Simulation summary

Calculations on tetragonal TiMnRu$_2$ intermetallic (space group P4/mmm) with r2SCAN meta-GGA yield a calculated density of 9.109 g/cc, an average distance from each atom to its closest neighbor of 2.623 Å, a cell parameter a of 4.260 Å, a unit-cell parameter c of 3.062 Å and a mean distance between the titanium site and the 14 closest atoms of 2.797 Å.
With HSE06 hybrid DFT, we obtain for orthorhombic Zn$_4$CdMgSe$_2$Te$_4$ (space group C222) a calculated density of 5.152 g/cc, an average distance from each atom to its closest neighbor of 2.612 Å, a cell parameter a of 6.099 Å, a b of 18.48 Å, a unit-cell parameter c of 6.099 Å and a mean Cd–neighbor distance (4 nearest neighbors) of 2.805 Å.